Calculated properties

bare Si(100), with buckled dimers (p(2×2)), reaction SiMe3(NMe2) → SiMe3* + NMe2* (dissociative adsorption), surface supercell of 1.18 nm²
functional: r2SCAN+rVV10
bond distance of the new Si-Si bond in the product state: 2.36 angstrom
N-Si bond length of the newly formed bond in the product: 1.73 angstrom